Computed values

AM05 run on InAl2B2BiSb4 [Imm2], +2.25% shear strain between [001] and [100] finished: density of states within about 0.2 eV of the Fermi level = 0.082 states/eV per atom